First-principles data

Q: What does PBEsol on HSE06 geometries give for the P-H pair (P_C–H_i) in 4H-silicon carbide (space group No. 186) (4H polytype, charge +1, spin 1/2, on the hexagonal site of C, about Cs symmetry, nucleus: C with 4 Si at 1.86 to 1.90 Å, 4.8 Å from the atom with the most spin) (remark: this charge is never the stable one)?
A: The isotropic ¹³C hyperfine coupling constant is 12.1 MHz, the ¹³C anisotropic hyperfine parameter b (A∥ = a + 2b) is 2.82 MHz and the Voronoi spin population of the atom is 0.029 electrons.

Task: estimate the ωB97M(2)//PBE0-D3(BJ) result for the gas-phase reaction NbEt5 + H2O → NbEt4(OH) + C2H6 (remark: not checked against measurements; the barrier from the reactants' complex may be much higher).
Answer: one-step enthalpic barrier at 298 K, measured from the isolated reactants 21.4 kJ/mol

Q: What does a collision-limit estimate on ωB97M(2)//PBE0-D3(BJ) give for the gas-phase reaction Ir(acac)(chd) → Ir(chd) + acac (acac: acetylacetonato, chd: 1,3-cyclohexadiene) (remark: not checked against measurements)?
A: The log10(k∞,max/s⁻¹) at 200 °C is -35.5, the log10(k∞,max/s⁻¹) at 300 °C is -25.5 and the log10(k∞,max/s⁻¹) at 400 °C is -18.5.

Q: What does r2SCAN+rVV10 give for tetragonal (P42/nmc) Hf0.5Zr0.5O2 with Al on 6.25% of the cation sites and compensating vacancies on 1.56% of the O sites (clamped to the polar phase's (001) plane at -1% biaxial strain, in its own lowest orientation, one quasi-random Hf15Zr15Al2O63 cell) (remark: this method missed its lab check)?
A: The energy above the polar Pca2_1 film is 14.1 meV per formula unit.

Task: estimate the HSE06//r2SCAN+rVV10 result for the removal of one surface atom as SiH3(g) on bare buckled-dimer Si(100), p(2×2) cell, following hydrogen adsorption to 13.5 × 10¹⁴ cm⁻² (A = 1.18 nm² per surface cell) (remark: not checked against measurements; a rebuilt layer, which a real surface needn't reach; an upper bound).
Answer: removal energy of the most easily removed site found, with surface species providing any ligands 3.01 eV

Q: What does PBE0-D3(BJ)//ωB97X-D3(BJ) give for the gas-phase dissociation MeNHNH2 → NH2NHCH2 + H (parent molecule: methylhydrazine) (remark: not checked against measurements)?
A: The BDE(0 K) is 3.75 eV.

Task: estimate the harmonic transition-state theory on optB88-vdW//rev-vdW-DF2 result for MoO2(NH)Cl(ad) → MoO2NCl(ad) + H(ad) on β-Mo2N(001) (Mo/N-terminated) (remark: the same calculation in rev-vdW-DF2 missed its lab check on barriers).
Answer: log10 of the backward rate constant in site⁻¹ s⁻¹ at 300 °C and unit coverages 3.8

Task: estimate the r2SCAN+rVV10//rev-vdW-DF2 result for H adlayer on the Si-terminated C54 TiSi2(111) surface (lateral cell area: 1.36 nm²) (remark: not checked against measurements; the surface itself rearranges; lies above a mixture of thinner and denser layers in rev-vdW-DF2).
Answer: average formation energy per adsorbate at a coverage of 6.6 nm⁻², relative to gas-phase H2 -0.23 eV, average formation energy per adsorbate at a coverage of 8.8 nm⁻², relative to gas-phase H2 -0.19 eV and average formation energy per adsorbate at a coverage of 11.0 nm⁻², relative to gas-phase H2 -0.18 eV

Task: estimate the r2SCAN+rVV10//rev-vdW-DF2 result for Ti(C2H4)Cl3 adsorbed on Al-terminated Al3Ti(110) (remark: the same calculation in rev-vdW-DF2 missed its lab check).
Answer: energy of formation from Ti(s), CH4(g), HCl(g) and H2(g) -4.12 eV

Q: What does LAK on r2SCAN geometries give for an O atom (bonded to 2 In and 1 Zn at 1.95 to 2.09 Å) in amorphous InGaZnO4 (cooled at 3 K/ps) (defect-free, quenched sample 2) (remark: such values missed their lab check; a learned potential made the glass)?
A: The C_Q(¹⁷O) is 4.58 MHz.

Task: estimate the rev-vdW-DF2 result for the reaction NH3* + I* → NH2* + HI* on Mo(321) (remark: not checked against measurements).
Answer: surface reaction energy ΔE, each adsorbate in its own cell 1.17 eV

Task: estimate the HSE06 on r2SCAN geometries result for an O atom (bonded to 4 In; 3.29 Å from the defect) at an O vacancy holding one H (charge -1; as H on metal; the missing O was bonded to 3 In and 1 Zn; nearest metals In at 1.7 Å, Zn at 2.1 Å, In at 2.5 Å, In at 2.6 Å and In at 3.4 Å) in amorphous In-Ga-Zn oxide (In:Ga:Zn = 5:1:3) (remark: such values missed their lab check; a learned potential made the glass; it may ionize in a larger cell; metals trap two of the electrons, and in HSE06 such forms are almost never as stable as charge +1).
Answer: C_Q(¹⁷O) 0.97 MHz